DFT results

the surface reaction NH3(ads) + F(ads) → NH2(ads) + HF(ads) on Rh(111) bearing 11.9 preadsorbed F per nm² (A = 1.01 nm²) was studied in rev-vdW-DF2 (remark: this method missed its lab check on clean surfaces' barriers; the barrier may be too high, as the path starts above the reactants' lowest state; the saddle has no imaginary mode on a rigid slab; it binds differently on the clean surface), where its change in apparent activation energy relative to the clean surface, both measured from the gas phase equals 1.00 eV.

Within RPBE//rev-vdW-DF2, the reaction RuCp2* → Ru(cyclo[CCHCHCHCH])(Cp)* + H* on Al-terminated RuAl(100) precovered with 14.9 Al per nm² (A = 1.61 nm²) (remark: the layer is metastable; DFT didn't follow the whole path; it binds differently on the clean surface) is found to have a change in apparent activation energy relative to the clean surface, both measured from the gas phase of 0.23 eV.

Within optB88-vdW//rev-vdW-DF2, the reaction SiH2Cl2* → SiHCl2* + H* on Si-terminated PtSi(011) (axes b < a < c) precovered with 3.8 CH2CHCH2 per nm² (A = 1.58 nm²) (remark: the same calculation in rev-vdW-DF2 missed its lab check on clean surfaces' barriers; it binds differently on the clean surface) is found to have a change in apparent activation energy relative to the clean surface, both measured from the gas phase of 0.30 eV.

the reaction Ru(EtCp)(dmpd)* + O* → Ru(CH3C(CH)CHC(CH2)CH3)(EtCp)* + OH* on Ru(10-15) precovered with 5.9 O per nm² (1.69 nm² cell, dmpd: 2,4-dimethylpentadienyl) was studied in optB88-vdW//rev-vdW-DF2 (remark: the same calculation in rev-vdW-DF2 missed its lab check on clean surfaces' barriers; the barrier may be far too high, as the path may not begin at the reactant's lowest pose; the layer rearranges into a higher form than its reference, and a lower one may exist; the search may have missed a lower arrangement of the layer; the clean surface's cell may differ in width; it binds differently on the clean surface), where its change in apparent activation energy relative to the clean surface, both measured from the gas phase equals 3.45 eV.